reaction Al(hfac)(CH3)2* → Al(CH3)2* + hfac* on Ru(0001), hfac: hexafluoroacetylacetonate by rev-vdW-DF2 (remark: this method puts whole depositions too far uphill) => reaction energy E_rxn, non-interacting separate adsorbates 0.74 eV